Computed values

F solute at the Σ9(114)[1-10] STGB in fcc Ir (one solute per 1.25 nm² of GB, occupying the Ir site that is most compressed) was studied in DFT (r2SCAN) (remark: this method missed its lab check), where its segregation energy from substitutional solution in bulk iridium (negative when the solute is bound) equals -0.50 eV.